DFT results

* hexagonal LaB₄C₄ (#187), biaxially strained by -1.2% in the (0001) plane: HSE N(E) within ~0.2 eV of E_F 0.300 states/eV per atom
* tetragonal BiZrSc (#139), (110)-plane biaxial strain: -4.5%, cell clamped out of plane: r²SCAN N(E) within ~0.2 eV of E_F 0.944 states/eV per atom, strain energy per atom 70.42 meV atom⁻¹, mean in-plane stress (negative in compression) -11.52 GPa